First-principles data

reaction Mo(CH2CHCH2)Cp(CO)2* → MoCp(CO)2* + CH2CHCH2* on Mo(110) precovered with 11.4 O per nm², supercell area of 1.75 nm²
functional: rev-vdW-DF2
remark: this method missed its lab check on clean surfaces' barriers; the layer has a lower arrangement that the search missed; the layer rearranges into a higher form than its reference, and a lower one may exist; the clean surface's value is doubtful
energy of the transition state less that on the clean surface, both relative to the gas: 3.78 eV

SiH3N(CH3)2* → SiH2N(CH3)2* + H* on Si-terminated tetragonal WSi2(112) with 14.5 preadsorbed Si atoms/nm², supercell area of 1.24 nm²
functional: optB88-vdW//rev-vdW-DF2
remark: the same calculation in rev-vdW-DF2 missed its lab check on clean surfaces' barriers; the search may have missed a lower arrangement of the layer; it binds differently on the clean surface
energy of the transition state less that on the clean surface, both relative to the gas: 0.51 eV